* Ba3Al2P4 (C2/c): r2SCAN+rVV10 V_zz at the Al nucleus -0.30 ×10²¹ V/m², η_Q(Al) 0.63, magnitude of e²qQ/h at the Al site 1.07 MHz, highest nuclear quadrupole resonance frequency of aluminum 0.300 MHz